Computed values

* MgCu6Zn6 in P6/mmm, neutral Mg-on-Zn antisite (15-fold site), 39-atom cell, from the pure elements: DFT-PBEsol formation energy -0.19 eV
* monoclinic CuIrO₅Sr in C2/c, neutral point defect Va_Ir, 32-atom supercell, referenced to the pure elements: MACE-MPA-0 (machine-learned potential) (remark: doubtful: the cell, or its vacuum, may be too small for this result) formation energy 5.27 eV
* tetragonal GaNi₂Ti₂ in P4/mbm, neutral point defect Ti_Ga, 30-atom supercell, referenced to the pure elements: DFT-PBEsol (remark: doubtful) formation energy 1.23 eV
* trigonal BiCsF₆Hg in P312, neutral point defect Fᵢ, 27-atom supercell, referenced to the pure elements: DFT-HSE06 formation energy -0.52 eV
* Mn2Cr3GaS8 in R-3m, neutral Cr-on-Mn antisite, 28-atom cell, from the pure elements: BLYP (remark: doubtful: it includes the strain energy of another functional's geometry) formation energy 0.67 eV
* rhombohedral CaN₂Sn in R-3m, neutral point defect Va_Sn, 28-atom supercell, referenced to the pure elements: PBEsol+D3(BJ) (remark: doubtful: it includes the strain energy of another functional's geometry) formation energy 8.04 eV
* BaPtGa3 in I4mm, neutral Pt vacancy, 25-atom cell, from the pure elements: MS0 (remark: doubtful: it includes the strain energy of another functional's geometry) formation energy 2.26 eV
* tetragonal Pd₂Zr in I4/mmm, neutral point defect Zr_Pd, Zr-rich limit, 27-atom supercell: DFT-HSE06 (remark: doubtful: it includes the strain energy of another functional's geometry) formation energy 0.39 eV
* WMo7 in R-3m, neutral W vacancy, 32-atom cell, Mo-rich: r2SCAN+SOC (remark: doubtful: it includes the strain energy of another functional's geometry) formation energy 3.17 eV
* Ag12CuIn3 in P4/mmm, neutral In vacancy (site 1 of 2), 32-atom cell, from the pure elements: DFT-HSE06 (remark: doubtful: it includes the strain energy of another functional's geometry) formation energy 0.75 eV
* SrGa2Al6 in P4/mmm, neutral Al vacancy (site 3 of 3), 36-atom cell, from the pure elements: PET-OMat-S (machine-learned potential) formation energy 0.70 eV
* tetragonal CFe₂Ga₂Y in P4/mmm, neutral point defect Va_C, 24-atom supercell, referenced to the pure elements: DFT-PBEsol formation energy 0.39 eV
* Ge10Si3C3 in P3m1, neutral Ge vacancy (site 3 of 10), 48-atom cell, from the pure elements: DFT-r2SCAN (remark: doubtful: a label or description may not fit the structure that was computed) formation energy 0.59 eV
* rhombohedral HfN₇NbZr₅ in R3m, neutral point defect Va_N (site 3 of 7), 42-atom supercell, referenced to the pure elements: DFT-HSE06 (remark: doubtful: it includes the strain energy of another functional's geometry) formation energy 2.08 eV
* trigonal Au₃CuIn₂Sn₃ in P3m1, neutral point defect Au_In (4-fold site), 36-atom supercell, referenced to the pure elements: DFT-HSE06 (remark: doubtful: it includes the strain energy of another functional's geometry) formation energy 0.48 eV
* rhombohedral ordered Mg₀.₅Cd₀.₅S in R3m, neutral point defect Va_S (next to 4 Mg), 32-atom supercell, referenced to the pure elements: MS-PBEl (remark: doubtful: it includes the strain energy of another functional's geometry) formation energy 4.37 eV